DFT results

## tetragonal tantalum monophosphide in I41md, unsupported (001) film with a thickness of 2.85 nm, made, asymmetric slab of 20 atomic layers, Ta-terminated top surface, T = 300 K, transport along the lower-conductivity in-plane <100> direction
RPBE on rescaled r2SCAN geometries results
remark: not checked against measurements; functionals differ widely on its moments
ballistic conductance per width: 8.67 G₀/nm
ballistic conductance per cross-sectional area: 0.234 ×10¹⁵ S/m²
ratio to the bulk's ballistic conductance per area: 4.64
ratio to the bulk's conductivity (at the same constant relaxation time): 3.26
share of the ballistic conductance in the majority spin channel: 53 %

## OsSi in Pm-3m, free-standing 3.95 nm thick (110) film, 19 atomic layers, 300 K, current along [1-10]
r2SCAN meta-GGA results
remark: not checked against measurements
ballistic conductance per width (Fermi level shifted by -0.2 eV): 20.7 G₀/nm
ballistic conductance per width (Fermi level shifted by -0.1 eV): 19.4 G₀/nm
ballistic conductance per width (Fermi level shifted by +0.1 eV): 17.2 G₀/nm
ballistic conductance per width (Fermi level shifted by +0.2 eV): 18.3 G₀/nm

## tetragonal HfAl3 in I4/mmm, unsupported (112) film with a thickness of 0.23 nm, made, D022 structure, 1 atomic layer, 300 K, transport direction [11-1]
r2SCAN meta-GGA results
remark: not checked against measurements; the relaxation wasn't fully converged; magnetic here, unlike the bulk, perhaps spuriously; functionals differ widely on its moments
ballistic conductance per width (Fermi level shifted by -0.2 eV): 2.89 G₀/nm
ballistic conductance per width (Fermi level shifted by -0.1 eV): 2.63 G₀/nm
ballistic conductance per width (Fermi level shifted by +0.1 eV): 2.75 G₀/nm
ballistic conductance per width (Fermi level shifted by +0.2 eV): 2.62 G₀/nm

## HfN in Fm-3m, free-standing 0.65 nm thick (111) film, 5 atomic layers, both faces Hf-terminated, 300 K, current along [10-1]
PBEsol on rescaled r2SCAN geometries results
remark: not checked against measurements
ballistic conductance per width: 7.83 G₀/nm
ballistic conductance per cross-sectional area: 0.937 ×10¹⁵ S/m²
ratio to the bulk's ballistic conductance per area: 0.800
ratio to the bulk's conductivity (at the same constant relaxation time): 0.272
share of the ballistic conductance in the majority spin channel: 59 %

## cubic iridium in Fm-3m, unsupported (111) film with a thickness of 3.11 nm, made, thickness: 14 atomic layers, top-side adsorbate: ordered F at 7.8 atoms/nm², temperature: 300 K, transport direction: [10-1]
PBEsol on rescaled r2SCAN geometries results
remark: not checked against measurements
ballistic conductance per width (Fermi level shifted by -0.2 eV): 58.8 G₀/nm
ballistic conductance per width (Fermi level shifted by -0.1 eV): 58.8 G₀/nm
ballistic conductance per width (Fermi level shifted by +0.1 eV): 59.5 G₀/nm
ballistic conductance per width (Fermi level shifted by +0.2 eV): 58.5 G₀/nm

## cubic tantalum(III) nitride in Fm-3m, unsupported (100) film with a thickness of 1.1 nm, made, 5 atomic layers thick, [011] transport direction, T = 300 K
RPBE on rescaled r2SCAN geometries results
remark: not checked against measurements
ballistic conductance per width: 17.1 G₀/nm
ballistic conductance per cross-sectional area: 1.19 ×10¹⁵ S/m²
ratio to the bulk's ballistic conductance per area: 0.738
ratio to the bulk's conductivity (at the same constant relaxation time): 0.538

## Cu2Al3 in P-3m1, free-standing 1.14 nm thick (10-10) film, 10 atomic layers, both faces Al-terminated, 300 K, current along [1-210]
r2SCAN meta-GGA results
remark: not checked against measurements
ballistic conductance per width (Fermi level shifted by -0.2 eV): 10.1 G₀/nm
ballistic conductance per width (Fermi level shifted by -0.1 eV): 9.47 G₀/nm
ballistic conductance per width (Fermi level shifted by +0.1 eV): 8.92 G₀/nm
ballistic conductance per width (Fermi level shifted by +0.2 eV): 9.95 G₀/nm

## PtAl in P213, free-standing 4.88 nm thick (100) film, 40 atomic layers, both faces Al/Pt-terminated and cut 0.92 Å above the next Al/Pt layer, 300 K, current along the less conductive in-plane <100> axis
PBEsol on rescaled r2SCAN geometries results
remark: not checked against measurements
ballistic conductance per width (Fermi level shifted by -0.2 eV): 20.0 G₀/nm
ballistic conductance per width (Fermi level shifted by -0.1 eV): 13.8 G₀/nm
ballistic conductance per width (Fermi level shifted by +0.1 eV): 9.91 G₀/nm
ballistic conductance per width (Fermi level shifted by +0.2 eV): 10.1 G₀/nm

## tetragonal zirconium trialuminide in I4/mmm, unsupported (101) film with a thickness of 0.44 nm, made, D023, 9 atomic planes, Al on top and bottom, termination cut 0.49 Å over the next Al layer, 300 K, j ∥ [1-1-1]
RPBE on rescaled r2SCAN geometries results
remark: not checked against measurements; the relaxation wasn't fully converged; functionals differ widely on its moments
ballistic conductance per width (Fermi level shifted by -0.2 eV): 2.75 G₀/nm
ballistic conductance per width (Fermi level shifted by -0.1 eV): 3.16 G₀/nm
ballistic conductance per width (Fermi level shifted by +0.1 eV): 2.75 G₀/nm
ballistic conductance per width (Fermi level shifted by +0.2 eV): 2.93 G₀/nm

## OsAl in Pm-3m, free-standing 1.05 nm thick (100) film, 7 atomic layers, both faces Al-terminated, 300 K, current along [010]
PBEsol on rescaled r2SCAN geometries results
remark: not checked against measurements
ballistic conductance per width: 12.5 G₀/nm
ballistic conductance per cross-sectional area: 0.920 ×10¹⁵ S/m²
ratio to the bulk's ballistic conductance per area: 0.727
ratio to the bulk's conductivity (at the same constant relaxation time): 0.540

## cubic gold in Fm-3m, unsupported (111) film with a thickness of 0.71 nm, made, thickness: 3 atomic layers, top-side adsorbate: ordered F at 6.8 atoms/nm², temperature: 300 K, transport direction: [1-21]
PBEsol + non-self-consistent spin-orbit coupling on rescaled r2SCAN geometries results
remark: not checked against measurements
ballistic conductance per width (Fermi level shifted by -0.2 eV): 6.65 G₀/nm
ballistic conductance per width (Fermi level shifted by -0.1 eV): 6.73 G₀/nm
ballistic conductance per width (Fermi level shifted by +0.1 eV): 6.81 G₀/nm
ballistic conductance per width (Fermi level shifted by +0.2 eV): 6.84 G₀/nm

## cubic tantalum(IV) carbide in Fm-3m, unsupported (100) film with a thickness of 0.67 nm, made, 3 atomic layers thick, [001] transport direction, T = 300 K
RPBE on rescaled r2SCAN geometries results
remark: not checked against measurements
ballistic conductance per width: 7.68 G₀/nm
ballistic conductance per cross-sectional area: 0.882 ×10¹⁵ S/m²
ratio to the bulk's ballistic conductance per area: 0.950
ratio to the bulk's conductivity (at the same constant relaxation time): 0.770